DD-RSH-CAM run on C (space group Fd-3m, no. 227), Al_i center (remark: a lower state may be missing; not converged with the cell's size; this method missed its lab check on levels) finished: luminescence band width at 300 K for capture of an electron by the defect with charge 0 = 0.44 eV
binary-encounter-Bethe (BEB) theory on Hartree-Fock orbitals with an ωB97M-V threshold run on gaseous TaCl2(NMe2), name: dichloro(dimethylamido)tantalum (remark: not checked against measurements; Hartree-Fock's electronic state may differ from DFT's; a ground state's spin is unsure; spin-contaminated) finished: peak total electron-impact ionisation cross-section = 18.7 Å², electron energy at the ionization cross section maximum = 71 eV
G₀W₀@r²SCAN + r²SCAN relaxation energies run on tetragonal HfO2, In_Hf center (remark: the host's gap may be too narrow; the carriers probably lie mostly on the host's atoms; not converged with the cell's size; not checked against measurements) finished: charge-state transition level (-/3-) referenced to the VBM = 5.52 eV
r2SCAN run on Cl on Si sites of the (011) twin boundary in the C54 polymorph of TiSi2, solute loading 3.53 atoms nm⁻², a the shortest axis, c the longest finished: minimum Cl-Ti distance = 2.51 angstrom, minimum Cl-Si distance = 2.75 angstrom, Bader-analysis charge state of the chlorine solute (negative = electrons gained) = -0.81 e, increase in normal expansion over the pure, solute-free grain boundary = 0.08 angstrom
ωB97M-V//ωB97X-D3(BJ) run on gaseous TaO(OH), name: hydroxooxotantalum (remark: spin-contaminated) finished: Ta 6s character of the vertically ionized orbital = 58 %, Ta 5d character of the vertically ionized orbital = 33 %, proportion of the orbital losing an electron on vertical ionization that is not described by the free atoms' occupied shells = 6 %, RMS radius of the vertically ionized orbital = 1.7 angstrom
optB88-vdW//r²SCAN+rVV10 run on amorphous SiO2 with 4.1 OH per nm², carrying the product of O-H* + Ru(C6H6)(chd) → O-Ru(C6H6)(chd·H)*, reaction Ru(C6H6)(chd·H)* + H2 → RuH(C6H6)(chd·H)* + H* (with that H on an atom that held the fragment, and then RuC12H16 leaves to the gas), A = 1.45 nm² per cell (remark: not checked against measurements; one patch of a glass that a learned potential made; the precursor's own reaction is doubtful; the reference surface relaxed to a lower form; the slab has a lower form) finished: energy change of reaction from isolated reactants to adsorbed products = 0.02 eV, E(separated products) − E(separated reactants) = 1.49 eV, desorption energy of the gaseous by-product = 1.47 eV
rev-vdW-DF2 run on C2H5* on Co/Si-terminated CoSi2(110) finished: q_Bader(ads) = -0.61 e, adsorption-induced work function shift Δφ for a surface area of 1.21 nm² per adsorbate = -0.23 eV, highest-frequency harmonic mode of the adsorbate = 2990 1/cm
r²SCAN+rVV10//rev-vdW-DF2 run on MoCl4 adsorbed on Mo(110) already carrying 7.1 CH3 adsorbates per square nanometre, in-plane cell area 1.12 nm² (remark: the same calculation in rev-vdW-DF2 missed its lab check on clean surfaces; an adsorbed state may be short-lived; it may split as it lands) finished: ΔE_ads relative to the clean surface (positive = weaker adsorption) = 3.49 eV
r²SCAN+rVV10//rev-vdW-DF2 run on CCCHCHCHCC adsorbed on Ru(10-15) (remark: the same calculation in rev-vdW-DF2 missed its lab check) finished: E_form using CH4 gas and H2 gas as references = 7.56 eV
r²SCAN ΔSCF run on a-InGaZnO4, O atom (neighbours Ga at 1.89 Å (which has 4 O), Ga at 1.90 Å (4 O), In at 2.28 Å (6 O)), quenched structure 5, no defects (remark: not checked against measurements; a learned potential made the glass) finished: ΔBE(O 1s) relative to the O mean in the defect-free film = 0.20 eV
r²SCAN-D4//ωB97X-D3(BJ) run on OsO4 + BH3 → OsH(O)3(BH2O) (addition, gas phase) (remark: not checked against measurements) finished: ΔH_rxn at 298 K = -70.8 kJ/mol
r²SCAN+rVV10//PBE0-D3(BJ) run on gas-phase reaction CHCCHO → CHCCO + H finished: enthalpy of reaction at 298 K = 330.4 kJ/mol
PBEsol run on cubic rocksalt (B1) AlN with 41.7% scandium substitution on the cation sublattice, fully relaxed, single Al28Sc20N48 SQS (remark: the same calculation in r2SCAN+rVV10 missed its lab check) finished: E − Ewz = -90.7 meV per formula unit
BEEF-vdW on rescaled rev-vdW-DF2 geometries run on substitutional Zn at the Mo site 4.6 Å below the Si-terminated (10-11) surface of hexagonal MoSi2 (remark: the same calculation in rev-vdW-DF2 missed its lab check on pure metals) finished: energy to replace one molybdenum atom with zinc using the elemental solids as reservoirs = 3.46 eV
HSE06 (relaxed in HSE06) run on missing oxygen atom in amorphous In-Zn oxide with an In-to-Zn atomic ratio of 1:2, average over samples (remark: a learned potential made the glass; not checked against measurements) finished: long-range migration barrier from the lowest-energy site, charge state +2 = 1.23 eV
optB88-vdW//rev-vdW-DF2 run on ring-opening of surface-bound cyclo[CCCHCHCH] into CCHCHCHC* on the aluminum/nickel-terminated (110) facet of NiAl (remark: not checked against measurements) finished: surface reaction energy ΔE, each adsorbate in its own cell = -0.06 eV
r²SCAN on r²SCAN+rVV10 geometries run on SiCO glass without hydrogen (carbon content 9 at.%, represented by Si42C10O64), one NO molecule, at the bottleneck of a single glass model, ring made of 6 Si, 1 C and 5 O, centered 1.6 Å from the nearest atom of the undeformed glass, closest gas–glass pair O–O at 2.27 Å (remark: not checked against measurements; the glass is a bond-switching model; the search can miss sites where the gas takes an electron or reacts) finished: percolation barrier for permeation through the glass, measured from the free gas = 2.36 eV, activation energy for diffusion, from the most stable site to the top of the easiest path through the glass = 2.49 eV
HSE06 on r²SCAN+rVV10 geometries run on TiO2 (rutile phase, 8-f.u. supercell, 1 Ti replaced with Zr), pseudomorphic (001) layer, equibiaxial strain 0%, crystal symmetry C2/m (remark: not checked against measurements) finished: calculated band gap = 3.53 eV
r²SCAN+rVV10 run on Ti single atom on free-standing 1L h-BN with a 5-7-7-5 Stone-Wales defect, at the global minimum of the potential energy surface (remark: the atom heals the defect) finished: height relative to the layer mid-plane (negative below) = -2.05 angstrom, electrons lost by Ti according to Bader charge analysis = 0.37 e, Ti magnetic moment (Hirshfeld) = 3.23 μ_B, net spin moment = 4 μ_B, shortest Ti-N distance = 2.49 angstrom, shortest Ti-B distance = 2.51 angstrom
rev-vdW-DF2 run on parallel bilayer of CdI2-type PbCl2 on InSe in AbbA AbC stacking, bottom-up stacking notation, uppercase anions, strained into a commensurate 1×1 cell (remark: not checked against measurements) finished: Δφ (electrostatic potential in vacuum, above minus below) = 31.2 mV
PBEsol ΔSCF on r²SCAN+rVV10 geometries run on gaseous 2,3-dimethyl-1,3-butadiene (dmbd), C atom (bonded to 3 C; one of 2 alike), molecule in vacuo finished: C 1s core-electron binding energy (CEBE) relative to vacuum after calibration to a single measured line = 290.76 eV, EB(C 1s) − EB(C 1s of C bonded to 4 H in gas-phase CH4) = -0.08 eV
r2SCAN run on one additional C atom incorporated in an amorphous Ru50Ta50 matrix, averaged over structural models, ZPE neglected (remark: not checked against measurements; for H in metallic glasses such barriers are mostly above the measured ones; a learned potential made the glass) finished: activation energy of permeation (per atom, from diamond) = 0.99 eV, activation barrier for diffusion = 1.93 eV
HSE06 run on corundum (Al2O3), Al_i center, charge -2, spin 1/2, about C3 symmetry, nucleus: Al with 3 O at 1.89 Å, part of the defect and with the most spin (remark: the state is in doubt) finished: ²⁷Al quadrupolar coupling constant = -30.9 MHz, quadrupolar asymmetry parameter ηQ = 0.00, Voronoi spin population of the atom = 0.326 electrons, Ns↑ − Ns↓ in the atom's PAW sphere = 0.049 electrons, integrated p spin density inside the atomic PAW sphere = 0.115 electrons, Nd↑ − Nd↓ in the atom's PAW sphere = 0.024 electrons
HSE06 ΔSCF on r²SCAN+rVV10 geometries run on clean Si0.5Ge0.5(100)-p(2×2) with buckled dimers, surface Si atom (bonded to Si and 2 Ge, and to Cl of the adsorbate; 0.5 Å below the adsorbate-free surface's top heavy atom) beside reacted SiMe3Cl (split into C3H9Si (on Ge) and Cl (on Si)), adsorbed at an areal density of 0.82/nm² (remark: its lab check passed, but had no case like this; one random arrangement of the alloy; other products may be lower) finished: Si 2p3/2 core-electron binding energy (CEBE) from the adsorbate-free substrate's vacuum level on a scale anchored to one measured line = 105.03 eV, EB(Si 2p3/2) − EB(substrate Si 2p3/2) = 0.80 eV
dielectric-dependent range-separated hybrid r²SCAN run on Ag-for-S substitution in a freestanding 2H-phase MoS2 monolayer (remark: such values missed their lab check) finished: charge-state transition level (+/0) referenced to the VBM = 1.13 eV, donor ionization energy (+/0) = 1.62 eV, (+1/0) charge transition level relative to the vacuum level = -5.53 eV, acceptor ionization energy (0/-) = 2.09 eV, charge-state transition level (0/-) under the CBM = 0.66 eV, (0/-1) charge transition level relative to the vacuum level = -4.56 eV
RPBE//rev-vdW-DF2 run on Ta(CH3)3(NH2)Cl2 adsorbed on the N termination of epsilon-TaN(10-11) (remark: the same calculation in rev-vdW-DF2 missed its lab check; a bond is so stretched that an adsorbate may be little more than its pieces; a pose with a barely broken bond is lower; some starts fell apart, so it may be short-lived) finished: ΔE_form, energy zero set by solid Ta and CH4, HCl, NH3 and H2 gases = 0.56 eV
r²SCAN+rVV10 run on α-PbO2-like TiO2 with 1 Ti → Pb and 1 O vacancy per 8-formula-unit cell, space group P1, fully optimized lattice, most stable atomic arrangement found (remark: not checked against measurements; the α-PbO2-type cell is partly reconstructed; the α-PbO2-type cell's phonons weren't tested) finished: smallest unit cell dimension = 4.654 angstrom, second-longest lattice constant = 5.044 angstrom, length of the longest unit-cell vector = 5.472 angstrom, V per formula unit = 32.05 Å³, max. displacement from ideal site = 1.17 angstrom
PBEsol ΔSCF on HSE06 geometries run on o-Hf0.5Zr0.5O2(100) on a-SiO2, O atom (bonded to 1 H at 0.96 Å, 1 Si at 1.67 Å and 1 Zr at 2.32 Å; bonded to the added H; 0.9 Å into the amorphous SiO2 from the interface) at interstitial H (charge +1; 1.4 Å into the amorphous SiO2 from the interface) in a stack (remark: atoms' shifts narrowly missed their lab check; one small model of the interface; the alloy is an ordered stand-in) finished: ΔBE (O 1s, same atom, with defect minus without) = 3.17 eV, initial-state term of ΔEB(O 1s) relative to the same atom in the defect-free model = 2.36 eV, ΔEB^final(O 1s), screening term only, vs. the same atom without the defect = 0.81 eV
HSE06-D3(BJ)//r²SCAN+rVV10 run on amorphous MoO3 with 4.1 OH per nm² (a model of molybdenum's native oxide), reaction C3H9Si* + H2O → C3H10OSi + H* at a full inhibitor layer of (dimethylamino)trimethylsilane (bound by SiMe3(NMe2) + H* → SiC3H9* + C2H7N; 2.7 per nm²), 1.46 nm² cell (remark: r2SCAN+rVV10 missed its lab check on layers' densities and losses; an approximate top, which may be no true saddle; one patch of a glass that a learned potential made) finished: surface reaction barrier starting from the adsorbed state = 1.38 eV, ETS relative to the separated reactants = 1.09 eV
transition-state theory on r²SCAN+rVV10 run on amorphous TiO2 with 4.1 OH per 100 Å² of surface, TiCl4 adsorbed, A = 1.46 nm² per cell (remark: not checked against measurements; one patch of a glass that a learned potential made; the adsorbed molecule has a nearly broken bond) finished: Arrhenius parameter Ea of molecular desorption at 250 °C = 1.44 eV, base-10 logarithm of the Arrhenius A factor for non-dissociative desorption in s⁻¹ at 250 °C = 17.6, decadic logarithm of the molecular desorption rate constant in s⁻¹ at 150 °C = 0.4, decadic logarithm of the molecular desorption rate constant in s⁻¹ at 250 °C = 3.7, decadic logarithm of the molecular desorption rate constant in s⁻¹ at 350 °C = 6.0, decadic logarithm of the molecular desorption rate constant in s⁻¹ at 450 °C = 7.5
DD-RSH-CAM run on 2H-AlN, La_Al center finished: no-phonon line energy for electron trapping by the defect in charge state +1 = 5.19 eV, lattice reorganization energy λ (e⁻ capture, initial q = +1) = 0.83 eV, mean energy of the phonons coupled to electron capture by a center of charge +1 = 73 meV, lower-bound Huang-Rhys factor for capture of an electron by the defect with charge +1 = 11.4, classical electron capture barrier for charge state +1 = 5.68 eV, Eem (radiative e⁻ capture, initial charge +1) = 4.35 eV
r²SCAN + transition-state theory with a kT/h prefactor run on near-interface regular oxygen atom, a-HfO2 on a-InGaZnO4, 4.1 Å into the amorphous InGaZnO4 from interface 2, total charge +1, reaction: O-H → H on another O, sought towards the channel's middle (remark: one path at one site in one model; not checked against measurements) finished: log₁₀ of the forward reaction rate (s⁻¹) including zero-point energy at 125 °C = 4.6, log₁₀ of the forward reaction rate (s⁻¹) including zero-point energy at 400 °C = 8.2